Calculated properties

When gaseous LaCl2(NCO) (name: dichloro(isocyanato)lanthanum) is calculated with G0W0@ωB97X-D3(BJ)//ωB97X-D3(BJ) (remark: not checked against measurements), the negative of the energy of occupied level 13 relative to vacuum, counted from the highest, degenerate levels grouped is 28.4 eV and the negative of the energy of occupied level 14 relative to vacuum, counted from the highest, degenerate levels grouped is 33.5 eV. When gaseous BCpCl2 (name: dichloro(cyclopentadienyl)borane) is calculated with G0W0@ωB97X-D3(BJ)//ωB97X-D3(BJ), the negative of the energy of occupied level 13 relative to vacuum, counted from the highest, degenerate levels grouped is 18.1 eV and the negative of the energy of occupied level 14 relative to vacuum, counted from the highest, degenerate levels grouped is 18.6 eV. When gaseous Pt(cod) (name: (1,5-cyclooctadiene)platinum) is calculated with G0W0@ωB97X-D3(BJ)//ωB97X-D3(BJ) (remark: not checked against measurements), the negative of the energy of occupied level 13 relative to vacuum, counted from the highest, degenerate levels grouped is 13.9 eV, the negative of the energy of occupied level 14 relative to vacuum, counted from the highest, degenerate levels grouped is 14.0 eV, the negative of the energy of occupied level 15 relative to vacuum, counted from the highest, degenerate levels grouped is 14.6 eV, the negative of the energy of occupied level 16 relative to vacuum, counted from the highest, degenerate levels grouped is 15.5 eV, the negative of the energy of occupied level 17 relative to vacuum, counted from the highest, degenerate levels grouped is 16.5 eV and the negative of the energy of occupied level 18 relative to vacuum, counted from the highest, degenerate levels grouped is 17.0 eV. When gaseous Se(NH2)(OiPr) (name: amido(isopropoxo)selenium) is calculated with G0W0@ωB97X-D3(BJ)//ωB97X-D3(BJ), the negative of the energy of occupied level 13 relative to vacuum, counted from the highest, degenerate levels grouped is 17.3 eV and the negative of the energy of occupied level 14 relative to vacuum, counted from the highest, degenerate levels grouped is 19.2 eV. When gaseous C2F5 (name: pentafluoroethyl radical) is calculated with G0W0@ωB97X-D3(BJ)//ωB97X-D3(BJ) (remark: not checked against measurements), the negative of the energy of occupied level 13 relative to vacuum, counted from the highest, degenerate levels grouped is 21.6 eV, the negative of the energy of occupied level 14 relative to vacuum, counted from the highest, degenerate levels grouped is 23.4 eV, the negative of the energy of occupied level 15 relative to vacuum, counted from the highest, degenerate levels grouped is 25.9 eV, the negative of the energy of occupied level 16 relative to vacuum, counted from the highest, degenerate levels grouped is 26.4 eV, the negative of the energy of occupied level 17 relative to vacuum, counted from the highest, degenerate levels grouped is 39.0 eV and the negative of the energy of occupied level 18 relative to vacuum, counted from the highest, degenerate levels grouped is 39.7 eV. When gaseous IrCl3Br (name: bromotrichloroiridium) is calculated with G0W0@ωB97X-D3(BJ)//ωB97X-D3(BJ) (remark: not checked against measurements; a ground state's spin is unsure), the negative of the energy of occupied level 13 relative to vacuum, counted from the highest, degenerate levels grouped is 12.6 eV, the negative of the energy of occupied level 14 relative to vacuum, counted from the highest, degenerate levels grouped is 12.9 eV, the negative of the energy of occupied level 15 relative to vacuum, counted from the highest, degenerate levels grouped is 12.9 eV, the negative of the energy of occupied level 16 relative to vacuum, counted from the highest, degenerate levels grouped is 13.3 eV, the negative of the energy of occupied level 17 relative to vacuum, counted from the highest, degenerate levels grouped is 13.3 eV and the negative of the energy of occupied level 18 relative to vacuum, counted from the highest, degenerate levels grouped is 14.2 eV. We ran G0W0@ωB97X-D3(BJ)//ωB97X-D3(BJ) on gaseous Sb(NMe2)2 (name: bis(dimethylamido)antimony) (remark: not checked against measurements) and found that its negative of the energy of occupied level 13 relative to vacuum, counted from the highest, degenerate levels grouped is 15.1 eV, its negative of the energy of occupied level 14 relative to vacuum, counted from the highest, degenerate levels grouped is 15.4 eV, its negative of the energy of occupied level 15 relative to vacuum, counted from the highest, degenerate levels grouped is 15.7 eV, its negative of the energy of occupied level 16 relative to vacuum, counted from the highest, degenerate levels grouped is 17.3 eV, its negative of the energy of occupied level 17 relative to vacuum, counted from the highest, degenerate levels grouped is 19.9 eV and its negative of the energy of occupied level 18 relative to vacuum, counted from the highest, degenerate levels grouped is 20.4 eV. When gaseous Zn(nPr) (name: propylzinc) is calculated with G0W0@ωB97X-D3(BJ)//ωB97X-D3(BJ) (remark: not checked against measurements), the negative of the energy of occupied level 13 relative to vacuum, counted from the highest, degenerate levels grouped is 19.3 eV, the negative of the energy of occupied level 14 relative to vacuum, counted from the highest, degenerate levels grouped is 21.8 eV and the negative of the energy of occupied level 15 relative to vacuum, counted from the highest, degenerate levels grouped is 24.7 eV.